{"formula": "B2 O6 Tl2 Zr1", "sg": "R-3m", "xc": "HSE06 hybrid DFT", "calculated band gap E_g [eV]": 4.78}
{"formula": "W3Al", "sg": "P4/mmm", "xc": "DFT (PBE)", "volume per atom [Å^3/atom]": 15.8}
{"formula": "Cl6 Cr1 Ti1", "sg": "R3", "xc": "r2SCAN+U", "ΔE_f [eV/atom]": -1.65}
{"formula": "Ag4 Na2 S2 Se1", "sg": "P3m1", "xc": "r2SCAN meta-GGA", "volume per atom [Å^3/atom]": 21.6}
{"formula": "F3 P1 S1", "sg": "Pnma", "xc": "r2SCAN+D4", "ΔE_f [eV/atom]": -2.12}
{"formula": "O1 S1 Zr1", "sg": "P3m1", "xc": "HSE06+D3", "calculated minimum direct band gap [eV]": 3.13, "density ρ [g/cc]": 4.80, "signed distance to the hull of all other phases (positive above) [meV/atom]": 275, "observed": "O1 S1 Zr1 (cubic, P213): density 4.87 g/cm³"}
{"formula": "BaAuCd", "sg": "P63/mmc", "xc": "r2SCAN meta-GGA", "volume per atom [Å^3/atom]": 30.5}
{"formula": "Mg1 Mn1 Se2", "sg": "P2221", "xc": "r2SCAN meta-GGA", "volume per atom [Å^3/atom]": 20.3}
{"formula": "Ag1 Ca1 F1 Te1", "sg": "P4/nmm", "xc": "r2SCAN+rVV10", "density ρ [g/cc]": 5.98, "atomization energy per atom [eV/atom]": 4.28}
{"formula": "Cd1 Na2 S4 Sb1", "sg": "P-4", "xc": "r2SCAN meta-GGA", "volume per atom [Å^3/atom]": 27.8}
{"formula": "C3 Re4 W2", "sg": "Pbcn", "xc": "r2SCAN meta-GGA", "net magnetic moment μ [Bohr magnetons per atom]": 0.00}
{"formula": "AgRhF6", "sg": "P-1", "xc": "r2SCAN meta-GGA", "net magnetic moment μ [Bohr magnetons per atom]": 0.25}
{"formula": "TlAgHgTeSe", "sg": "Pnma", "xc": "r2SCAN+rVV10", "volume per atom [Å^3/atom]": 28.2}
{"formula": "Br6 H6 N2 Si3", "sg": "Cm", "xc": "r2SCAN+D4", "net magnetic moment μ [Bohr magnetons per atom]": 0.00}
{"formula": "Cs3SbF6", "sg": "I4", "xc": "r2SCAN+rVV10", "density ρ [g/cc]": 4.60, "signed distance to the hull of all other phases (positive above) [meV/atom]": 85, "atomization energy per atom [eV/atom]": 3.85}
{"formula": "CsNaAu2S2", "sg": "Cmme", "xc": "r2SCAN+rVV10", "net magnetic moment μ [Bohr magnetons per atom]": 0.00}